Calculated properties

With HSE06+D3(BJ), we obtain for Al4AsN2P (space group Pmm2) a theoretical direct band gap of 0.512 eV and a median optical transition energy of 5.378 eV. Calculations on Li2SiSrTe4 (space group I222) with DFT-r2SCAN yield an electron effective mass m* of 0.33 mₑ. With DFT-HSE06, we obtain for Cl5STl2V (space group I4mm) (same cell size and shape as Tl2TaSCl5) an average distance from each atom to its closest neighbor of 2.508 Å and a mean bond length between the V site and its 6 nearest neighbours of 2.302 Å. Calculations on C3Ge4Si6Zr (space group Cm) with MS1 (remark: doubtful: it includes the strain energy of another functional's geometry) yield an E_f of 0.10 eV per atom. With TASK, we obtain for orthorhombic Re2U (ε_biax = +1% in the (001) plane) a DOS near EF (about ±0.4 eV) of 1.393 states/eV per atom. Calculations on ordered RuPSe0.5S0.5 (space group P21) with PET-OMAD-S (machine-learned potential) yield a volume of 15.4 Å³ per atom. Calculations on ZrAl2N (space group Cmmm) (on the lattice of ZrTi2N) with DFT-PBEsol yield an average distance from each atom to its closest neighbor of 2.134 Å and a mean bond length between the Al site and its 2 nearest neighbours of 2.077 Å. Calculations on C18H10S4 (space group P-1) (under 8 GPa) with evGW0@r2SCAN yield a theoretical direct band gap of 1.456 eV. Calculations on AgCu2GaS4 (space group Pmn21) (uniaxial strain ε = -2% along [001]) with DFT-PBEsol yield a spectral reflectance at 589 nm of 4.804 %, an optical constant n at 589 nm of 1.446, an absorption index k at 589 nm of 0.305, an optical constant n at 193 nm of 2.249 and an absorption index k at 193 nm of 1.552. Calculations on Hf2Ir2Co2InGa (space group I-4) with PET-OMat-S (machine-learned potential) yield an E_f of -0.50 eV per atom. Calculations on CH2ClI (space group Pna21) (-0.5% biaxial strain in the (001) plane) with r2SCAN+D3(BJ) yield a hole conductivity effective mass (directional harmonic mean) of 2.654 mₑ. With MS1, we obtain for Ba2BiPd4Sn3 (space group P-4m2) an E_f of -0.78 eV per atom. Calculations on L12 Fe3Pt (space group Pm-3m) (+4.5% uniaxial strain along [110]) with optB88-vdW yield a theoretical energy band gap of 0.00 eV. With v2-sregTM, we obtain for AgTiZn2 (space group Fm-3m) a DOS near EF (about ±0.2 eV) of 0.605 states/eV per atom and an average electron speed at the Fermi level of 3.451 10⁵ m/s. Calculations on Fe4GaGeIr2 (space group P-4m2) with DFT-PBEsol yield a DOS near EF (about ±0.2 eV) of 0.505 states/eV per atom, an electron spin polarization in an energy window around EF of -26.42 %, an isotropic shear modulus μ (Hill approximation) of 68.42 GPa, a VRH Young's modulus of 186.5 GPa, an elastic constant C11 of 355.2 GPa and an elastic constant C12 of 120.6 GPa. Calculations on TiSi2-type Ge2Ti with WC yield a DOS near EF (about ±0.2 eV) of 0.368 states/eV per atom. With WC, we obtain for FeAuSb4 (space group P2/m) a DOS near EF (about ±0.2 eV) of 0.537 states/eV per atom. With DFT (LDA), we obtain for N (space group C2/c) (under 2 GPa) (remark: doubtful) a hole conductivity effective mass (directional harmonic mean) of 3.568 mₑ. Calculations on B2Mn (space group P6/mmm) (same cell size and shape as NbB2) with MS-PBEl yield a net spin moment of 1.08 μ_B/atom. Measurements on unstrained B2Mn (AlB2 type, P6/mmm) find a saturation moment per atom of 0.0833 μB (bulk magnetic measurements). Calculations on Cd2InNaSe4 (space group I-42m) (same cell size and shape as AgCd2InSe4) with HSE12s yield a theoretical energy band gap of 2.23 eV. With rMS-RPBEl, we obtain for Ta4CrMn3 (space group P4/mmm) a net spin moment of 0.07 μ_B/atom. Calculations on H3Np (space group P-3m1) with DFT-PBEsol yield a volume of 9.2 Å³ per atom. Calculations on AlCdGaPd5 (space group I4mm) with SCAN (remark: doubtful: it includes the strain energy of another functional's geometry) yield an E_f of -0.66 eV per atom. Calculations on W5S6 (space group P-31c) with DFT-r2SCAN yield a volume of 15.3 Å³ per atom.